r2SCAN predicts that an As vacancy close to the interface between Al2O3 and the As-terminated In0.5Ga0.5As(001) surface (1.1 Å into the In0.5Ga0.5As from interface 1, the upper As-terminated (001) face of In0.5Ga0.5As against Al2O3, at a site bonded to 1 Al + 1 Ga + 1 In) (remark: one site in one model; shallow levels aren't counted) has a thermodynamically stable charge state for all Fermi levels in the In0.5Ga0.5As gap of 1 e.